According to r2SCAN, K3MnCl5 (I4/mcm, no. 140) has an energy of formation of -2.03 eV/atom.
At the OFR2 level, Al4V3C6 (R-3m) (remark: doubtful: it includes the strain energy of another functional's geometry) shows an energy of formation of -0.23 eV/atom.
At the r²SCAN+SOC level, Y3Sc3C2 (C2, no. 5) shows an energy of formation of -0.33 eV/atom.
According to AM05, Ti4PdCu (Cmmm, no. 65) (remark: doubtful: it includes the strain energy of another functional's geometry) has an energy of formation of -0.28 eV/atom.
According to PBEsol, Ga3Al5As3Sb5 (R3m) has an energy of formation of -0.19 eV/atom.
According to HSE06, UFe4C4 (I4/m) (remark: doubtful: it includes the strain energy of another functional's geometry) has an energy of formation of 0.39 eV/atom.
At the mBEEF level, SrMg2P2O8 (R-3, no. 148) (remark: doubtful: it includes the strain energy of another functional's geometry) shows an energy of formation of -3.03 eV/atom.
At the PBEsol level, CoNiV2Sb4 (P-3m1, no. 164) shows an energy of formation of -0.08 eV/atom.
At the HSE06 level, BaSrAl4S4Se4 (C222, no. 21) shows an energy of formation of -1.55 eV/atom.
According to r2SCAN, Zn3STe2 (C222, no. 21) has an energy of formation of -0.48 eV/atom.
At the LDA level, BaLuTe2F (P4/mmm, no. 123) shows an energy of formation of -2.25 eV/atom.
At the SCAN level, K2Sb2TeSe3 (P1, no. 1) (remark: doubtful: it includes the strain energy of another functional's geometry) shows an energy of formation of -0.71 eV/atom.
At the BEEF-vdW level, InZr4SnN4 (Cm, no. 8) (remark: doubtful: it includes the strain energy of another functional's geometry) shows an energy of formation of -0.88 eV/atom.
At the PET-OMat-S (machine-learned potential) level, Cr2Te (Cmcm, no. 63) (remark: doubtful: it relaxed to a cell whose proportions differ from the given one's by over 8%) shows an energy of formation of 0.28 eV/atom.
At the AM05 level, CoIr2Ge4 (C2/m, no. 12) (remark: doubtful: it includes the strain energy of another functional's geometry) shows an energy of formation of -0.28 eV/atom.
According to MACE-MPA-0 (machine-learned potential), CaAl2S4 (I422, no. 97) has an energy of formation of -1.38 eV/atom.